Calculated properties

Task: estimate the r2SCAN result for NaBrCl₂ (space group R-3m).
Answer: electronic permittivity by r2SCAN 3.07

Q: What does r2SCAN give for Pb₂InSbO₆ (space group R3)?
A: The electronic permittivity by r2SCAN is 5.38.

Q: What does r2SCAN give for pyrochlore Y2Ge2O7 (space group Fd-3m)?
A: The electronic permittivity by r2SCAN is 4.08.

Task: estimate the r2SCAN result for RaBaSn₂O₆ (space group P4/mmm).
Answer: electronic permittivity by r2SCAN 4.50

Q: What does r2SCAN give for LiSbTe₂ (space group R-3m)?
A: The electronic permittivity by r2SCAN is 17.24.

Q: What does r2SCAN give for Rb3Cu3P2 (space group R-3m)?
A: The electronic permittivity by r2SCAN is 6.28.

Task: estimate the r2SCAN result for PbI₂ (lead diiodide) (space group R3m).
Answer: electronic permittivity by r2SCAN 5.60
Experiment gives PbI2 (2H, P-3m1) an electronic permittivity of 6.1 (in the basal plane).

Task: estimate the r2SCAN result for ordered KBr₀.₅Cl₂.₅ (space group P2₁/m).
Answer: electronic permittivity by r2SCAN 3.28

Task: estimate the r2SCAN result for HfSnS₃ (space group Cmc2₁).
Answer: electronic permittivity by r2SCAN 9.37

Task: estimate the r2SCAN result for MgGeO₃ (magnesium metagermanate) (space group R32).
Answer: electronic permittivity by r2SCAN 3.53

Task: estimate the r2SCAN result for IO₂F (iodyl fluoride) (space group C2).
Answer: electronic permittivity by r2SCAN 3.55

Task: estimate the r2SCAN result for Na5As2H (space group P4mm).
Answer: electronic permittivity by r2SCAN 6.12

Task: estimate the r2SCAN result for AgAlSiTe₄ (space group I-4).
Answer: electronic permittivity by r2SCAN 8.69

Q: What does r2SCAN give for ZnSc₂S₄ thiospinel?
A: The electronic permittivity by r2SCAN is 6.77.

Q: What does r2SCAN give for β-CsBiS₂ (space group P2₁/c)?
A: The electronic permittivity by r2SCAN is 5.38.

Task: estimate the r2SCAN result for Cs₂TeBr₆ (cesium hexabromotellurate) (space group P-3m1).
Answer: electronic permittivity by r2SCAN 3.98